DFT (r2SCAN) predicts that Ni2InGa (space group Pmm2) has a volume per atom of 15.4 Å3/atom.

hybrid DFT (HSE06) predicts that Ag2CuAsS4 (space group Pc) has a calculated Eg^dir of 1.53 eV, a calculated band gap in the presence of spin-orbit coupling of 1.52 eV, a crystallographic density Dx of 4.68 g/cm³ and an energy above the convex hull of competing phases of 4 meV per atom.

DFT (r2SCAN) gives MgV2O4 (space group I4_1/amd) a magnetic moment per atom of 0.00 Bohr magnetons per atom.

r2SCAN+rVV10 predicts that CsRbPb2 (space group I4_1/acd) has a magnetic moment per atom of 0.00 Bohr magnetons per atom.

hybrid DFT (HSE06) predicts that Te3O8 (space group C2) has a volume per atom of 13.5 Å3/atom.

DFT (r2SCAN) predicts that Mg6ZnBe5Si6O24 (space group P1) has a proportion of the positive part of the thermal expansion coefficient α at 300 K cancelled by phonons with Grüneisen parameter γ < 0, from the r2SCAN functional of 35 % and a r2SCAN thermoelastic relaxation strength Δ at 300 K of 0.75 parts per thousand.

DFT (r2SCAN) predicts that Zn2GaTaN4 (space group I-4) has a ΔHf of -0.66 eV per atom.

DFT (r2SCAN) gives the (1-10) surface of Mg11Cu2Sb8 (space group P-1) a surface energy σ of 0.48 J/m².

r2SCAN+rVV10 gives MgAl2Te4 (space group P-42m) a ΔHf of -0.67 eV per atom.

BSE on r2SCAN gives α-CF4 (space group C2/c) a linear dichroism in F K-edge XAS of 7.42 Mb and a BSE depth of the lowest-energy F K-edge XAS peak below the CBM of 5.8 eV.

r2SCAN+rVV10 predicts that the InBi2 (02-21) surface (space group P-3m1) has a surface energy σ of 0.52 J/m².

DFT (r2SCAN) gives the Ga4SnSb3 (102) surface (space group I-42m) an electron work function of 4.69 eV.

PBEsol+U predicts that K5MnZrNbO5F6 (space group P-421m) (remark: without LO-TO splitting) has a highest phonon wavenumber at q = 0 (without LO–TO splitting) of 852 cm⁻¹.

r2SCAN+rVV10 predicts that the (10-10) surface of Ga2Al7As9 (space group P63cm) has a surface energy σ of 0.90 J/m².

r2SCAN+rVV10 predicts that tetragonal AgInS2 has a shear elastic modulus of 13 GPa and a Young's modulus of 38 GPa.

r2SCAN+rVV10 gives HgGa2 (space group P-3m1) a volume per atom of 19.9 Å3/atom.